Simulation summary

ScSbTe3 in Pnma, No. 62 by r2SCAN => incompressibility 20 GPa
Ga4VO8 in C2/m, No. 12 by HSE06 => formation energy from the elements -2.1 eV/atom
Hf3Zr2Ni2 in C2/m by r2SCAN => volume per atom 19 Å³ per atom
Gd3Co2Ge4 in C2/m, No. 12 by r2SCAN => volume per atom 19 Å³ per atom
orthorhombic EuMnO3(121) surface by r2SCAN => surface formation energy 1.2 J/m2
ZnIrF6 in R-3 by r2SCAN => shear modulus G 24 GPa, Young's modulus E 60 GPa
Al2SiS in I-42d, No. 122 by DD-RSH-CAM => theoretical Eg^dir − Eg (DD-RSH-CAM) 0.39 eV
PbVO3 in P4mm by r2SCAN => incompressibility 65 GPa
FeCoGa in P-3m1, No. 164 by r2SCAN => net magnetic moment μ 1.3 μB/atom
Sr5Ta4O15 in P-3m1, No. 164 by derived from DFT (r²SCAN) => r²SCAN bandgap before the G₀W₀ correction 3.63 eV
chalcopyrite CuGaSe2 by r2SCAN => shear modulus G 32 GPa, Young's modulus E 84 GPa
CsAlS2 in I4/mcm, No. 140 by r2SCAN => volume per atom 28 Å³ per atom
θ-Al2O3 in C2/m, No. 12 by r2SCAN => density 3.62 g/cc, energy relative to competing phases 21 meV per atom, atomisation energy per atom 6.43 eV/atom [experiment: density = 3.56 g/cm³ (θ, 293 K); Al2O3 (hexagonal, R-3c): cohesive energy = 6.342 eV per atom (0 K)]
CsPt2S3 in R-3m by r²SCAN+rVV10 => ΔE_rxn for S(s) loss 0.91 eV per S atom, weight loss as sulfur in the first decomposition step 2.6 %
Mg3Ni in P42/mnm, (310) surface, no spin by r2SCAN => surface formation energy 1.0 J/m2
ordered Cd0.8Zn0.2Se in Cmc21, No. 36 by HSE06+D3 => theoretical smallest direct gap 1.78 eV, theoretical E_gap with SO coupling 1.65 eV, density 5.70 g/cc, energy relative to competing phases 5 meV per atom
Ni6AlSn in Fm-3m, No. 225 by r2SCAN => density 8.76 g/cc, energy relative to competing phases 34 meV per atom, atomisation energy per atom 4.57 eV/atom, electronic density of states at the Fermi level N(EF) 0.47 per eV per atom
CsNaZn3O4(001) surface in Cm, No. 8 by r2SCAN => surface formation energy 0.5 J/m2
Fe5Co3 in Im-3m, No. 229 by r2SCAN => formation energy from the elements -0.2 eV/atom
LaIn2Br5 in Pnma, No. 62 by r2SCAN => density 4.82 g/cc, energy relative to competing phases -7 meV per atom, atomisation energy per atom 3.46 eV/atom
MnFeGa in P63/mmc, No. 194 by r2SCAN => volume per atom 13 Å³ per atom
PF5 in P63/mmc, No. 194 by rev-vdW-DF2 => density 2.55 g/cc, energy relative to competing phases -810 meV per atom
TiPd2(001) surface in I4/mmm, No. 139 by r2SCAN => E_vac − EF 4.6 eV
ReN2 in P21/c, (12-1) surface by r2SCAN => E_vac − EF 5.1 eV